Computed values

formula & symmetry & method & volume per atom [Å³ per atom] \\
\hline
Li1 Po2 Y1 & No. 166 & DFT (PBEsol) & 29.6 \\
Nb5 Ta2 V5 & No. 10 & PET-OMAD-S (machine-learned potential) & 15.8 \\